Calculated properties

compound  case  theory  remark  result
amorphous In-Ga-Zn oxide (In:Ga:Zn = 1:1:4)  Zn atom (bonded to 4 O; 3.71 Å from the defect) at an O vacancy with one H 3.4 Å away (charge -1; as H on metal; the missing O was bonded to 1 Ga and 2 Zn; the metals nearest to the vacant site are Zn at 1.6 Å, Zn at 1.7 Å, Zn at 2.1 Å, Zn at 2.2 Å and Zn at 3.3 Å)  LAK on r²SCAN geometries  such values missed their lab check; a learned potential made the glass; it may ionize in a larger cell; metals trap two of the electrons, and in HSE06 such forms are almost never as stable as charge +1; includes a lasting rearrangement of the glass  QCC C_Q for Zn-67 -22.7 MHz
hydroxyl-covered monoclinic HfO2(-111) with OH densities of 2.3 nm⁻² (terminal) and 2.3 nm⁻² (bridging)  Cl atom (bonded to Hf of the surface) of reacted WCl6 (split into Cl5W (on Hf and O) and Cl (on Hf)), θ = 0.76 nm⁻²  HSE06 ΔSCF on r²SCAN+rVV10 geometries  its lab check passed, but had no case like this; other products may be lower  Cl 2p3/2 binding energy (referenced to the vacuum level of the adsorbate-free surface, calibrated to one measured line) 202.73 eV
Nb_4 cluster on the clean W-terminated WC(0001) surface  minimum-energy configuration found, non-reacted with the surface  GGA-PBEsol  the same calculation in r2SCAN+rVV10 missed its lab check; the program warned about an electronic state  average energy per atom needed to remove all atoms of the cluster from the surface to vacuum as free atoms 7.05 eV
Si2H6/CH2CHCH2-covered δ-Ni2Si(100) (b < a < c, Ni-terminated, 2.9 CH2CHCH2/nm²)  slab cell with a surface area of 1.05 nm²  r²SCAN+rVV10//rev-vdW-DF2  the same calculation in rev-vdW-DF2 missed its lab check on clean surfaces; the layer rearranges into a higher form than its reference, and a lower one may exist; it may split as it lands  ΔE_ads (negative for stable adsorption) -2.24 eV; change in adsorption energy relative to the clean surface (positive = weaker binding) 1.21 eV
a-SiO2 surface model carrying 1.4 free OH per square nanometre  recoil ejection of Si from the surface, PKA: Si with 4 Si–O bonds to the surface, depth from topmost atom: 1.27 Å, direction: outward normal, cell: 1.45 nm², temperature: 0 K  r²SCAN+rVV10 on r²SCAN geometries  not checked against measurements; a learned potential made the glass  energy to remove a neutral Si atom to infinity without relaxation 19.60 eV
amorphous In-Ga oxide (In:Ga = 1:2)  In atom (bonded to 5 O; 3.04 Å from the defect) at interstitial H (charge -1; as a hydroxyl; nearest metals Ga at 2.4 Å, Ga at 2.6 Å, In at 2.6 Å, Ga at 2.7 Å and In at 3.0 Å)  HSE06 on r²SCAN geometries  such values missed their lab check, which had only other elements; a learned potential made the glass; metals trap two of the electrons, and in HSE06 such forms are almost never as stable as charge +1; the sign means little, as η is near 1  ¹¹⁵In quadrupolar coupling constant C_Q -355 MHz
Ir(111) with a (2×2) O adlayer at quarter-monolayer coverage in fcc hollows  band of the skeletal bend at C bonded to three C and Pt (mixed with the Pt-C stretch of CH bonded to two C, Ir and Pt; the lower in wavenumber of 2 such; one mode per cell) at the reacting site after the step Pt(MeCp)Me3 → C9H15Pt* + H* (Pt(MeCp)Me3 dissociates at a C-H bond of the ring's methyl), 1.0 nm² per periodic cell  rev-vdW-DF2  not checked against measurements; the product may have lower forms  IR intensity per cell with the field normal to the surface 9.2 km/mol
hydroxyl-covered α-Al2O3(1-102) with terminal OH at 4.1/nm² and bridge-bonded OH at 4.1/nm²  those unreacted O-H bonds that were held in place (6 per cell) around the step O-H* + SiMe3(NMe2) → O-SiMe3* + HNMe2, 1.2 nm² per periodic cell  finite-field PBEsol  not checked against measurements; the product may have lower forms; each bond is taken as a local mode  total infrared stretching intensity after the reaction step, polarised perpendicular to the surface 340 km/mol
non-polar orthorhombic (Pbcn) HfO2 with Sr on 6.25% of the cation sites and W on 6.25% of the cation sites  stress-free, one quasi-random Hf28Sr2W2O64 cell  r²SCAN+rVV10  -  crystal volume per cation-sublattice site 36.17 Å³
gaseous Si(NH2)(OMe)2  name: amidodimethoxosilicon  binary-encounter-Bethe (BEB) theory on G0W0 levels//ωB97X-D3(BJ)  not checked against measurements  Maxwell-averaged electron ionisation rate coefficient ⟨σv⟩ at T_e = 2 eV 4.6e-16 m³/s; Maxwell-averaged electron ionisation rate coefficient ⟨σv⟩ at T_e = 3 eV 3.2e-15 m³/s; Maxwell-averaged electron ionisation rate coefficient ⟨σv⟩ at T_e = 5 eV 2e-14 m³/s; Maxwell-averaged electron ionisation rate coefficient ⟨σv⟩ at T_e = 10 eV 1e-13 m³/s
MgO  Na–Na complex (Na_Mg–Na_Mg), charge -1, spin 1/2, about C2v symmetry, nucleus: O with 4 Mg at 2.05 to 2.19 Å and 2 Na at 2.30 Å, with the most spin  HSE  HSE06, which gave the structure, may spread the hole too far  isotropic ¹⁷O HFCC -34.3 MHz; axial component of the ¹⁷O hyperfine tensor, (A∥ − A_iso)/2 -103 MHz; eQV_zz/h at the ¹⁷O nucleus -13.0 MHz; electric field gradient asymmetry parameter 0.09; atomic spin population (Voronoi partitioning) 0.675 electrons; s contribution to the site's PAW-sphere spin magnetisation 0.009 electrons
three-step CpNi(allyl)/HI/H2 thermal ALD process for Ni on a Ni(111) surface  doses: 10 Pa for 2 s then 100 Pa for 10 s then 100 Pa for 10 s, with 5 s purges  a mean-field microkinetic model on rev-vdW-DF2 (worse than guessing on published processes)  this model missed its lab check; the model has no sink for the precursor's carbon, so any that stays limits growth; etching; that may be false, as this functional puts deposition too far uphill  net growth per cycle (GPC) of Ni at 400 °C -0.47 atoms/nm²
elementary step *SiH2C(CH3)(NCH3)2 → *SiHC(CH3)(NCH3)2 + *H on the Ni/Si-terminated (010) facet of NiSi in the cell setting with b < a < c  -  optB88-vdW//rev-vdW-DF2  the same calculation in rev-vdW-DF2 missed its lab check  activation energy (E_a) relative to the adsorbed reactant state 0.48 eV
bare Ta(110) surface  C atom (in C2H5; bonded to 2 H and C, and to 3 Ta of the surface) of reacted ZnEt2 (split into C2H5Zn (on Ta) and C2H5 (on Ta)), θ = 0.81 nm⁻²  PBEsol ΔSCF on r²SCAN+rVV10 geometries  its lab check passed, but had no case like this; other products may be lower  C 1s BE (vs. E_F, one-point calibration to experiment) 284.66 eV
gas-phase reaction Hf(CH3O)3Cp + Si(OH)3(Si(OH)3) → Hf(Si(OH)3)(CH3O)2Cp + Si(OH)3(OCH3)  second reactant: a molecular model of an oxygen vacancy, which is an Si-Si bond; surface modeled: silica  PBE0-D3(BJ) on a saddle from the learned potential OrbMol-v2  not checked against measurements; DFT didn't confirm this saddle  ΔE_el(separated reactants → TS) for step 2 of 2 on the singlet potential energy surface -1.3 kJ/mol
rhombohedral LaAlO3  vanadium-for-Al substitution, spin-polarized, total moment 0 μB at charge state +2 and 1 μB at charge state +1  HISS  such values missed their lab check  relaxation energy in charge state +2, from the equilibrium geometry of charge state +1 1.00 eV; S_HR in charge state +2, from the geometry of charge state +1 19; effective phonon frequency ħΩ for charge state +2 in the +2/+1 configuration coordinate diagram 46 meV; relaxation energy in charge state +1, from the equilibrium geometry of charge state +2 1.04 eV; S_HR in charge state +1, from the geometry of charge state +2 19; effective phonon frequency ħΩ for charge state +1 in the +2/+1 configuration coordinate diagram 47 meV